Computed values

[HSE06@PBE] Be1 Br2 in Ibam, uniaxially strained by -3.6% along [001]: calculated electronic band gap = 6.53 eV